Calculated properties

Compound & Symmetry & System & Method & Result \\
\hline
Zr3N & R-3c & interstitial H & DFT (r2SCAN) & binding energy E$_{b}$ of one inserted H atom 0.74 eV; effective volume of one added hydrogen atom 0.2 Å3; net spin moment change of the simulation cell after inserting one hydrogen atom 0.00 μ_B \\
MoPt3Si4 & Pnma & interstitial H & DFT (r2SCAN) & binding energy E$_{b}$ of one inserted H atom -0.79 eV; effective volume of one added hydrogen atom 3.4 Å3; net spin moment change of the simulation cell after inserting one hydrogen atom 0.00 μ_B \\
La$_{12}$Ni$_{6}$Zn & Im$\bar{3}$, no. 204 & interstitial H atom (H$_{i}$) & DFT (r2SCAN) & binding energy E$_{b}$ of one inserted H atom 0.88 eV; effective volume of one added hydrogen atom 2.7 Å3; net spin moment change of the simulation cell after inserting one hydrogen atom 0.00 μ_B \\
Ti$_{5}$Si$_{3}$ (pentatitanium trisilicide) & P6$_{3}$/mcm, no. 193 & interstitial H atom (H$_{i}$) & DFT (r2SCAN) & binding energy E$_{b}$ of one inserted H atom 0.62 eV; effective volume of one added hydrogen atom -0.3 Å3; net spin moment change of the simulation cell after inserting one hydrogen atom 0.00 μ_B \\
Ni$_{7}$Zn$_{6}$Ge$_{2}$ & Fd$\bar{3}$m, no. 227 & interstitial H atom (H$_{i}$) & DFT (r2SCAN) & binding energy E$_{b}$ of one inserted H atom -0.59 eV; effective volume of one added hydrogen atom 2.7 Å3; net spin moment change of the simulation cell after inserting one hydrogen atom 0.00 μ_B \\
Ag$_{2}$P$_{3}$ & C2/m, no. 12 & interstitial H atom (H$_{i}$) & DFT (r2SCAN) & binding energy E$_{b}$ of one inserted H atom -1.12 eV; effective volume of one added hydrogen atom 9.2 Å3 \\
Mg$_{2}$PdAg & P4/mmm, no. 123 & interstitial H atom (H$_{i}$) & DFT (r2SCAN) & binding energy E$_{b}$ of one inserted H atom -0.11 eV; effective volume of one added hydrogen atom 3.9 Å3; net spin moment change of the simulation cell after inserting one hydrogen atom 0.00 μ_B \\
TiRh$_{18}$Zn$_{10}$B$_{8}$ & P4/mbm, no. 127 & interstitial H atom (H$_{i}$) & DFT (r2SCAN) & binding energy E$_{b}$ of one inserted H atom -0.25 eV; effective volume of one added hydrogen atom 4.1 Å3; net spin moment change of the simulation cell after inserting one hydrogen atom 0.00 μ_B \\
rock-salt indium monoarsenide & - & interstitial H atom (H$_{i}$) & DFT (r2SCAN) & binding energy E$_{b}$ of one inserted H atom -0.55 eV; effective volume of one added hydrogen atom 9.9 Å3; net spin moment change of the simulation cell after inserting one hydrogen atom 0.00 μ_B \\
Nb$_{2}$AlB$_{6}$ & P6/mmm, no. 191 & interstitial H atom (H$_{i}$) & DFT (r2SCAN) & binding energy E$_{b}$ of one inserted H atom -2.26 eV; effective volume of one added hydrogen atom 4.3 Å3; net spin moment change of the simulation cell after inserting one hydrogen atom 0.00 μ_B \\
Ti2V3C4 & C2/m & interstitial H & DFT (r2SCAN) & binding energy E$_{b}$ of one inserted H atom 0.54 eV; effective volume of one added hydrogen atom 0.3 Å3; net spin moment change of the simulation cell after inserting one hydrogen atom 0.00 μ_B \\
Hf2Ni7 & C2/m & interstitial H & DFT (r2SCAN) & binding energy E$_{b}$ of one inserted H atom 0.27 eV; effective volume of one added hydrogen atom 1.8 Å3; net spin moment change of the simulation cell after inserting one hydrogen atom 0.00 μ_B \\
Co3Ni & P63/mmc & interstitial H & DFT (r2SCAN) & binding energy E$_{b}$ of one inserted H atom -0.16 eV; effective volume of one added hydrogen atom 2.4 Å3; net spin moment change of the simulation cell after inserting one hydrogen atom 0.27 μ_B; decrease in total magnetic moment on adding one H atom -0.27 μ_B \\
CoCu3Ga6 & P3m1 & interstitial H & DFT (r2SCAN) & binding energy E$_{b}$ of one inserted H atom -0.78 eV; effective volume of one added hydrogen atom 3.9 Å3; net spin moment change of the simulation cell after inserting one hydrogen atom 0.00 μ_B \\
TiNiP & Pnma, no. 62 & interstitial H atom (H$_{i}$) & OFR2 & binding energy E$_{b}$ of one inserted H atom -0.60 eV; effective volume of one added hydrogen atom 2.5 Å3; net spin moment change of the simulation cell after inserting one hydrogen atom 0.00 μ_B \\
Ti$_{5}$O$_{2}$ & C2/c, no. 15 & interstitial H atom (H$_{i}$) & DFT (r2SCAN) & binding energy E$_{b}$ of one inserted H atom 0.53 eV; effective volume of one added hydrogen atom 0.7 Å3; net spin moment change of the simulation cell after inserting one hydrogen atom 0.00 μ_B \\